{"compound": "amorphous indium gallium zinc oxide with an atomic ratio of In:Ga:Zn = 1:1:2", "system": "Zn atom (bonded to 4 O at 1.94 to 2.05 Å), sample 1, generated by quenching, no defect introduced", "method": "HSE06 on r²SCAN geometries", "remark": "such values missed their lab check; a learned potential made the glass", "quadrupole coupling C_Q of ⁶⁷Zn [MHz]": 18.3}
{"compound": "amorphous InGaZnO₄ generated with a cooling rate of 270 K/ps", "system": "Zn atom (bonded to 4 O; 3.18 Å from the defect) at interstitial H (charge -1; as a hydroxyl; nearest metals Ga at 2.3 Å, Ga at 2.3 Å, Zn at 2.4 Å, Zn at 2.5 Å and In at 3.2 Å)", "method": "r2SCAN", "remark": "such values missed their lab check; a learned potential made the glass; metals trap two of the electrons, and in HSE06 such forms are almost never as stable as charge +1; includes a lasting rearrangement of the glass", "quadrupole coupling C_Q of ⁶⁷Zn [MHz]": -20.9, "field-gradient asymmetry η": 0.58}
{"compound": "amorphous indium gallium zinc oxide with an atomic ratio of In:Ga:Zn = 1:3:6", "system": "Zn atom (with a share of the trapped electrons; neighbours O at 1.95, 1.96 and 2.37 Å; nearest metal Zn at 2.58 Å; 3.72 Å from the defect) at an O vacancy holding one H (charge -1; as H on metal; the missing O was bonded to 2 Ga and 2 Zn; nearest metals Ga at 1.8 Å, Ga at 2.2 Å, Zn at 2.4 Å, Zn at 2.6 Å and Zn at 2.9 Å)", "method": "LAK on r²SCAN geometries", "remark": "such values missed their lab check; a learned potential made the glass; metals trap two of the electrons, and in HSE06 such forms are almost never as stable as charge +1", "quadrupole coupling C_Q of ⁶⁷Zn [MHz]": 30.0, "field-gradient asymmetry η": 0.28}
{"compound": "amorphous Ga-Zn oxide (Ga:Zn = 5:1)", "system": "Zn atom (bonded to 4 O; to 5 O without the defect; 3.80 Å from the defect) at an O vacancy (charge 0; the missing O was bonded to 3 Ga; nearest metals Ga at 1.6 Å, Ga at 1.6 Å, Ga at 2.3 Å, Ga at 3.3 Å and Ga at 3.7 Å)", "method": "HSE06 on r²SCAN geometries", "remark": "such values missed their lab check; a learned potential made the glass; the sign means little, as η is near 1", "quadrupole coupling C_Q of ⁶⁷Zn [MHz]": -28.3}
{"compound": "amorphous In-Ga-Zn oxide (In:Ga:Zn = 1:1:4)", "system": "Zn atom (bonded to 4 O; 3.24 Å from the defect) at an O vacancy holding one H (charge -1; as H on metal; the missing O was bonded to 1 Ga and 3 Zn; nearest metals Ga at 1.7 Å, Zn at 2.0 Å, Zn at 2.5 Å, Zn at 2.6 Å and Zn at 3.3 Å)", "method": "HSE06 on r²SCAN geometries", "remark": "such values missed their lab check; a learned potential made the glass; it may ionize in a larger cell; metals trap two of the electrons, and in HSE06 such forms are almost never as stable as charge +1; includes a lasting rearrangement of the glass", "quadrupole coupling C_Q of ⁶⁷Zn [MHz]": -21.0}
{"compound": "amorphous oxide of In and Zn in the atomic ratio 1:3", "system": "Zn atom (bonded to 4 O; 3.94 Å from the defect) at an O vacancy (charge +2; the missing O was bonded to 4 In; nearest metals In at 2.2 Å, In at 2.5 Å, In at 2.6 Å, In at 2.6 Å and Zn at 2.9 Å)", "method": "r2SCAN", "remark": "such values missed their lab check; a learned potential made the glass", "quadrupole coupling C_Q of ⁶⁷Zn [MHz]": 21.3, "field-gradient asymmetry η": 0.81}
{"compound": "amorphous Ga-Zn oxide (Ga:Zn = 1:2)", "system": "Zn atom (with a share of the trapped electrons; neighbours O at 1.97, 2.02 and 2.18 Å; nearest metal Zn at 2.45 Å; 1.6 Å from the defect) at an O vacancy holding one H (charge -1; as H on metal; the missing O was bonded to 1 Ga and 3 Zn; nearest metals Zn at 1.5 Å, Zn at 1.6 Å, Zn at 1.8 Å, Zn at 2.0 Å and Zn at 3.3 Å)", "method": "LAK on r²SCAN geometries", "remark": "such values missed their lab check; a learned potential made the glass; metals trap two of the electrons, and in HSE06 such forms are almost never as stable as charge +1", "quadrupole coupling C_Q of ⁶⁷Zn [MHz]": -21.5, "field-gradient asymmetry η": 0.75}
{"compound": "amorphous Ga-Zn oxide (Ga:Zn = 1:1)", "system": "Zn atom (bonded to 5 O; 3.38 Å from the defect) at interstitial H (charge -1; as a hydroxyl; nearest metals Ga at 2.4 Å, Ga at 2.5 Å, Zn at 2.5 Å, Ga at 2.7 Å and Ga at 2.9 Å)", "method": "HSE06 on r²SCAN geometries", "remark": "such values missed their lab check; a learned potential made the glass; metals trap two of the electrons, and in HSE06 such forms are almost never as stable as charge +1; includes a lasting rearrangement of the glass", "quadrupole coupling C_Q of ⁶⁷Zn [MHz]": -12.7}